DFT results

Q: What does B3LYP-D4/C-PCM with 12 explicit outer waters give for the [WOF<sub>5</sub>(OH)]²⁻ dianion in the aqueous phase (pentagonal bipyramid, 2S+1 = 1)?
A: The average W–F bond length is 1.986 Å, the average W–O distance to the oxo ligands is 1.742 Å, the W–O(H) bond length (avg.) is 1.998 Å, the count of donated hydrogen bonds to outer-sphere water is 1 and the number of hydrogen bonds accepted from outer-sphere water molecules is 8.